- VPd2Au (R-3m): PBEsol+DMFT maximum PM-phase persistent d-shell moment 0.753 μB, max. instantaneous d moment 2.106 μB, mass enhancement factor 1.491